Simulation summary

(100) HfF<sub>4</sub>, ligand transfer F* + SiHCl(CH3)2 → Cl* + SiHF(CH3)2, which hands Cl to a top Hf atom (originally bonded to 6 F), 1.52 nm² supercell | rev-vdW-DF2//r2SCAN+rVV10 (remark: r2SCAN+rVV10 missed its lab check on barriers; a more strongly bound state lies off this path) | overall activation energy with desorption included, taken as the largest climb from any state to a later one 0.80 eV
diffusion of subsurface F toward the Al-terminated NiAl(100) surface, surface coverage of 4.5 F atoms per nm², 3 per supercell, most weakly adsorbed atom going from its most favorable site no deeper than 2.15 Å to its most favorable surface site, the rest left on the surface | BEEF-vdW on rescaled rev-vdW-DF2 geometries (remark: not checked against measurements; metastable, as a structure with another adatom moved lies lower; a lower minimum on the inner side makes the barrier from there higher; the saddle leads to a state with another adatom moved) | overall classical barrier height (ZPE excluded) 0.72 eV
hydroxylated monoclinic HfO2(-111), with 2.3 terminal OH and 2.3 bridging OH per nm², reaction O-H* + Ru(EtCp)(dmpd) → O-Ru(EtCp)* + Hdmpd (first ligand exchange; dmpd = 2,4-dimethylpentadienyl), 1.31 nm² cell | r2SCAN+rVV10 (remark: this method missed its lab check on barriers; the path ends above the lowest product, and the step's own rise may be far lower; the saddle may be that of another motion) | overall reaction barrier, maximum energy rise from any state to a subsequent state, including product desorption 2.34 eV
fluorinated β-Ga<sub>2</sub>O<sub>3</sub>(010) with 11.6 F/nm², ligand transfer F* + SiBr(CH3)3 → Br* + SiF(CH3)3, which hands Br to a top Ga atom (originally bonded to 3 F and 2 O), 1.37 nm² supercell | rev-vdW-DF2//r2SCAN+rVV10 (remark: r2SCAN+rVV10 missed its lab check on barriers; a more strongly bound state lies off this path; the ligand ends on another atom; the surface is metastable, as it has a lower form) | overall activation energy with desorption included, taken as the largest climb from any state to a later one 0.47 eV
fluorinated bixbyite In2O3(111), with 3.4 bridging F per nm², etch step *InF2 + *O + HF(g) + H2O(g) → *InF2-F + *O-H + H2O(g) (HF splitting its H-F bond over InF2 and O, with H2O as the proton's relay), 1.78 nm² cell | HSE06-D3(BJ)//r2SCAN+rVV10 (remark: not checked against measurements; no saddle was found; the barrier from the intact adsorbed state is unknown) | effective barrier (largest energy rise from an earlier to a later state along the pathway, including desorption) 0.57 eV
siloxane-terminated α-quartz SiO<sub>2</sub>(0001), bare, etch step (*O)2SiF2 + HF(g) + H2O(g) → (*O)SiF3 + *OH + H2O(g) (HF breaking the Si-O back bond, with H2O as the proton's relay; once the site has reacted with 2 HF), cell area 1.44 nm² | rev-vdW-DF2//r2SCAN+rVV10 (remark: r2SCAN+rVV10 missed its lab check on barriers; a better way to the gas may need less) | effective barrier (largest energy rise from an earlier to a later state along the pathway, including desorption) 0.59 eV
O diffusion toward the bulk at the Sc-terminated ScSi(010) surface, lattice parameters c < a < b, O coverage 1.7 nm⁻², from the lowest-energy surface site to the lowest-energy site no deeper than 2.15 Å | BEEF-vdW on rescaled rev-vdW-DF2 geometries (remark: not checked against measurements; run without spin, though it may be magnetic) | overall classical barrier height (ZPE excluded) 2.43 eV
outward migration of oxygen at the Si/Ti-terminated (210) surface of TiSi, axes b < c < a, 1.0 O atoms/nm², from its most stable site up to 2.15 Å deep to that on the surface | RPBE on rescaled rev-vdW-DF2 geometries (remark: not checked against measurements; a host atom moved far off its site) | overall classical barrier height (ZPE excluded) 0.47 eV
subsurface F migration toward the (100) surface of Cu, the most weakly bound atom of an adsorbed layer of 5.1 F atoms/nm² (3 per cell), with the others left on the surface, from its most stable site 2.15 to 4.3 Å deep to that on the surface | rev-vdW-DF2 (remark: not checked against measurements; metastable, as a structure with another adatom moved lies lower; a lower route may have been missed; a lower minimum on the inner side makes the barrier from there higher; the saddle leads to a state with another adatom moved) | overall classical barrier height (ZPE excluded) 0.23 eV | ZPE(TS) − ZPE(IS) -0.01 eV | pre-exponential factor at 300 °C 4.2e+12 s⁻¹
2×1-reconstructed Si(100) with each dimer atom terminated by one H, reaction Si-H* + Ni(iPr-amd)2 → Si-Ni(iPr-amd)* + HiPr-amd (ligand exchange on a hydrogen-ended surface; iPr-amd = N,N'-diisopropylacetamidinato), 1.18 nm² supercell | RPBE//r2SCAN+rVV10 (remark: not checked against measurements; a lower path may exist; a spin crossing wasn't calculated) | overall reaction barrier, maximum energy rise from any state to a subsequent state, including product desorption 2.70 eV
β-ZrF<sub>4</sub>(100) surface, ligand transfer F* + SiCl4 → Cl* + SiFCl3, which hands Cl to a top Zr atom (originally bonded to 6 F; already with 2 Cl in place of as many F), 1.54 nm² supercell | r2SCAN+rVV10 (remark: this method missed its lab check on barriers; includes a rearrangement after desorption) | overall activation energy with desorption included, taken as the largest climb from any state to a later one 1.56 eV
inward diffusion of F at the Mo/Si-terminated tetragonal MoSi<sub>2</sub>(110) surface, θ = 1.9 F atoms nm⁻², penetration from the preferred surface site to the preferred site 2.15–4.3 Å deep | RPBE on rescaled rev-vdW-DF2 geometries (remark: not checked against measurements; the saddle leads to a state with a displaced host atom) | overall classical barrier height (ZPE excluded) 5.78 eV
O diffusion into the Co/Si-terminated CoSi(100) surface, 4 O adatoms per cell (5.1 per nm²), the least tightly bound one going from its lowest-energy adsorbed state to its lowest-energy absorbed state up to 2.15 Å deep, the rest staying on the surface | RPBE on rescaled rev-vdW-DF2 geometries (remark: not checked against measurements; the saddle leads to a state with another adatom moved) | overall classical barrier height (ZPE excluded) 1.89 eV
inward diffusion of O at the Ru(10-11) surface, 1.5 O atoms/nm², from its most stable site up to 2.15 Å deep to that 2.15 to 4.3 Å deep | BEEF-vdW on rescaled rev-vdW-DF2 geometries (remark: the same calculation in rev-vdW-DF2 missed its lab check) | overall classical barrier height (ZPE excluded) 2.15 eV
inward diffusion of O at the Rh(111) surface, the most weakly bound atom of an adsorbed layer of 14.2 O atoms/nm² (8 per cell), with the others left on the surface, from its most stable site on the surface to that up to 2.15 Å deep | BEEF-vdW on rescaled rev-vdW-DF2 geometries (remark: not checked against measurements; the saddle leads to a state with a displaced host atom) | overall classical barrier height (ZPE excluded) 2.34 eV
hydroxylated rutile SnO<sub>2</sub>(110) with 4.7 terminal OH and 4.7 bridging OH per nm², reaction O-InCl2* + H2O → O-InCl(OH)* + HCl (co-reactant's ligand exchange; following O-H* + InCl3 → O-InCl2* + HCl; the grafted In is bonded to one O and one OH of the surface), 1.29 nm² supercell | r2SCAN+rVV10 (remark: this method missed its lab check on barriers; other bonds change too; sensitive to the slab's thickness) | overall reaction barrier, maximum energy rise from any state to a subsequent state, including product desorption 1.59 eV